Computed values

crystal  system  theory  remark  slab KE at t = 154.6 fs [eV]  slab KE at t = 283.2 fs [eV]
two-dimensional WSe2 monolayer  one impact of a neutral 25 eV Ar atom, incident normally, aimed 0.1 Å from the top W atom, path 1.84 Å from an outermost Se and 1.87 Å from another outermost Se, slab at 0 K, depth is distance below the host's highest atom, negative above it  r2SCAN molecular dynamics  one trajectory, not a mean  10.39  3.90